Simulation summary

crystal, symmetry, case, functional, remark, result
the gas-phase reaction RuF5 + SiH4 → RuHF4 + SiH3F, -, -, transition-state theory on r2SCAN-D4//PBE0-D3(BJ), not checked against measurements; the reactants first form a complex; oxidative addition wasn't searched; at the collision or kT/h limit, "lg(k′/s⁻¹) at 300 °C and 100 Pa coreactant partial pressure, pseudo-first-order 6.8"
reaction MoO2(acac)2(g) + 1/4 O2(g) → Mo(s) + 7/2 CH3CHO(g) + 3 CO(g), -, acac: acetylacetonate, CCSD(T) with measured sublimation enthalpies, -, ΔH_r at 298 K 3.00 eV
low-density amorphous structure of InGaZnO₄ at 5.24 grams per cubic centimetre, -, "O atom (bonded to 1 In, 1 Ga and 1 Zn at 1.82 to 2.16 Å), defect-free, melt-quenched sample 7", r2SCAN with semicore states, such values missed their lab check; a learned potential made the glass, ¹⁷O quadrupolar coupling constant C_Q 3.88 MHz
amorphous SiO2 with 4.1 OH per nm², -, "Mo(CO)6 adsorbed on a full inhibitor layer of (dimethylamino)trimethylsilane (bound by SiMe3(NMe2) + H* → SiC3H9* + C2H7N; 2.8 per nm²), less one molecule per cell,, 1.45 nm² cell, gas at 10 Pa", transition-state theory on HSE06-D3(BJ)//r2SCAN+rVV10, not checked against measurements; one patch of a glass that a learned potential made; the slab has a lower form; with estimated vibrations, "log10 of the equilibrium fractional coverage of the molecular (non-dissociated) precursor state at 250 °C, ignoring its reactions -6.7"
amorphous Si3N4 with 4.3 NH2 and 4.3 NH per nm², -, "reaction imidazole → N2C3H3* + H* (by N-H scission, opening one of the surface's Si-N bonds), 1.16 nm² cell", rev-vdW-DF2//r2SCAN+rVV10, not checked against measurements; its edge-sharing tetrahedra may be unusually reactive; one patch of a glass that a learned potential made; the slab has a lower form, "ΔE_r for forming the adsorbed products from the non-interacting reactants, with the surface annealed -0.65 eV"
tetragonal-phase (P4mm) PbTiO₃(001) with IrO₂-terminated SrIrO₃(001) top and bottom contacts shorted together, -, "17 cation planes thick, ending in PbO, cubic perovskite SrIrO3 strained to fit the film, abrupt single-domain model, planes counted from the interface that the polarization points away from", r2SCAN+rVV10, not checked against measurements, out-of-plane polar displacement of cations relative to anions in cation layer 7 0.36 Å; out-of-plane polar displacement of cations relative to anions in cation layer 8 0.28 Å; out-of-plane polar displacement of cations relative to anions in cation layer 9 0.36 Å; out-of-plane polar displacement of cations relative to anions in cation layer 10 0.28 Å; out-of-plane polar displacement of cations relative to anions in cation layer 11 0.36 Å; out-of-plane polar displacement of cations relative to anions in cation layer 12 0.28 Å
AlH2(Me-amd) adsorbed on Ir(111), -, "Me-amd: N,N'-dimethylacetamidinate", detailed balance with unit sticking on optB88-vdW//rev-vdW-DF2, the same calculation in rev-vdW-DF2 missed its lab check on binding energies; a bond is so stretched that an adsorbate may be little more than its pieces, log₁₀ of the desorption rate coefficient in s⁻¹ at 200 °C -24.6; log₁₀ of the desorption rate coefficient in s⁻¹ at 300 °C -17.3; log₁₀ of the desorption rate coefficient in s⁻¹ at 400 °C -12.2
cubic SrTiO₃, Pm-3m, C on the Sr site (C_Sr), HSE06, -, "shortest C–O bond length, q = +2 1.27 Å; C dopant offset from the lattice site at q = +2 1.70 Å"
NiAl, Pm-3m, "(5 -1 1) free surface, unreconstructed, vicinal to Al-ended (100), second lowest-energy edge termination in PBEsol at midway chemical potentials, whose least coordinated atom is Al with 6 neighbours, stoichiometric", r2SCAN+rVV10 on rescaled PBEsol geometries, not checked against measurements, E_surf (chemical potentials midway between the pure elements' limits) 2.44 J/m^2
Ru(0001) (clean surface), -, "HfCl4 adsorbed on a full inhibitor layer of diethyl disulfide (bound by Et2S2 → 2 C2H5S*; 2.5 per nm²), cell footprint 1.57 nm², gas pressure set to 10 Pa", transition-state theory on rev-vdW-DF2//r2SCAN+rVV10, "not checked against measurements; it binds more strongly between the inhibitors; rates may be too high at low temperature; the inhibitors move aside, over an unknown barrier; with estimated vibrations", "log10 of the equilibrium fractional coverage of the molecular (non-dissociated) precursor state at 250 °C, ignoring its reactions -10.0"
ScPd, Pm-3m, r2SCAN structure, LAK + Boltzmann transport with a constant relaxation time, the same calculation in r2SCAN missed its lab check on Hall coefficients for a constant mean free path, "295 K ordinary Hall coeff. (low field, − for electrons, + for holes) -0.307 ×10⁻¹⁰ m³/C"
pair of neutral Sn atoms in vacuum, -, "lowest state found, impact parameter b = 0, vs. E_cm", scalar-relativistic r2SCAN, not checked against measurements, r_min(E = 1000 eV) 0.728 Å; r_min(E = 3000 eV) 0.526 Å
"native cobalt oxide, modelled as wurtzite CoO(0001) with 5.7 bridging OH/nm²", -, "reaction [C2H3O2]* + Ru(tmm)(CO)3 → [C2H3O2]Ru(tmm)(CO)2* + CO (Ru(tmm)(CO)3 = tricarbonyl(trimethylenemethane)ruthenium) at a full inhibitor layer of acetic acid (bound by AcOH + OH* → C2H3O2* + H2O; 5.7 per nm²), cell footprint 1.40 nm², gas pressure set to 10 Pa", transition-state theory on r2SCAN+rVV10, not checked against measurements; an unconfirmed saddle; with estimated vibrations, "Arrhenius activation energy of the reaction from the adsorbed state at 250 °C 2.17 eV; log10 of the frequency factor for reaction of the adsorbed molecule in s⁻¹ at 250 °C 13.0; common logarithm of the forward reaction rate coefficient (per second, from the adsorbed state) at 250 °C -7.9; base-10 logarithm of the reverse rate coefficient in s⁻¹ at 250 °C 7.2; log10 of the probability of reaction per gas-surface collision at 250 °C -22.5"
"4H-polytype SiC, (0001) surface with bilayer steps, remaining dangling bonds terminated by H", -, "reaction SiH2(g) + CH3* → CH2(SiH3)* (insertion in a surface bond) at a surface C atom at a step's edge, H bonded to a neighbouring C, A = 2.62 nm² per cell", RPBE//r2SCAN+rVV10, not checked against measurements; a structure isn't fully relaxed, "E_ads of the unreacted molecule (negative = bound) -0.28 eV; reaction energy ΔE, separated reactants → product -1.83 eV"
Ta in place of one Co atom 4.3 Å below the Co/Si-terminated CoSi(100) surface, -, -, r2SCAN+rVV10 on rescaled rev-vdW-DF2 geometries, the same calculation in rev-vdW-DF2 missed its lab check on pure metals; the slab may have a lower magnetic state; the clean slab may be magnetic, substitution energy of Ta for Co relative to solid Ta and ferromagnetic bulk Co 2.82 eV
zincblende GaAs, F-43m, "F on the As site (F_As), global-minimum configuration found for each charge state", HSE06, -, "lowest principal value of the force dipole tensor at defect charge q = 0 (positive when it dilates the crystal) -12.1 eV; intermediate principal elastic dipole component, charge 0 (sign convention: positive = expansive) -6.9 eV; largest principal value of the elastic dipole tensor in charge state 0 (positive for lattice expansion) 1.9 eV"